| compound | symmetry | system | method | remark | result |
|---|---|---|---|---|---|
| SiSeS | P3_221, trigonal | - | Meep, on r2SCAN with the gap of HSE06 | - | extinction ratio of the wire grid at 193 nm 42.9 dB; TM transmittance of the wire-grid polarizer at 193 nm 27 % |
| La4Al3 | I4/mmm, tetragonal | - | r2SCAN, for the best-conducting or the mean polarisation | above a zero of ε1 at 0.50 eV that is too damped to count | lowest plasmon energy for the electric field along the most conductive direction or averaged over directions 11.83 eV |
| K3Y2ScS6 | C2/m, monoclinic | - | DFT-r2SCAN | - | magnetic moment per atom 0.0 μB per atom |
| Hf(SeO3)2 | P-3, trigonal | - | r2SCAN+D4 | - | mean atomic volume 15 Å³ per atom |
| Al3Sb4 | R3m, rhombohedral | - | r2SCAN+rVV10 | - | mean atomic volume 29 Å³ per atom |
| rocksalt LaTe | - | wavelength: 633, thickness: 10 | PBEsol, from the optical spectrum | - | plasma frequency ωp of the free electrons 4.98 eV |
| ordered In0.5Ga0.5F3 | Pn-3, cubic | - | DFT-r2SCAN | - | magnetic moment per atom 0.0 μB per atom |
| (112)-oriented Zr2MoN2 surface | I4/mmm, tetragonal | - | DFT-PBEsol | - | surface energy γ 2.2 J/m2 |
| In2VTe4 | P-3m1, trigonal | - | r2SCAN+rVV10 | - | bulk modulus B0 29 GPa |
| Na3Li2Cu3Ti4O12 | P-62m | - | r2SCAN+U | - | bulk modulus B0 110 GPa |
| PbSn2As2 | R-3m, rhombohedral | - | vdW-DF3-opt2 | - | mass density 7.35 g/cm³; decomposition energy (negative if stable) -10 meV atom⁻¹; electronic DOS g(EF) 0.29 per eV per atom |
| CdInGaGeP4 | I-4, tetragonal | temperature: 300 | Boltzmann equation in PET-MAD, on a structure that the potential relaxed and DFT didn't | - | coherence fraction κC/κL at 300 K (MLIP, BTE) 0.42 %; MLIP-BTE ratio of four-phonon to total scattering for heat-conducting modes at T = 300 K 11.3 %; mean free path above which phonons carry half of the heat at 300 K (Boltzmann transport, machine-learned potential) 354.4 nm; MLIP lattice thermal conductivity in the a direction at 300 K from the phonon BTE 20.83 W/(m·K); κL along b at 300 K (BTE, MLIP) 20.83 W/(m·K); c-axis κ_lat at 300 K from Boltzmann transport with a machine-learned force field 18.21 W/(m·K) |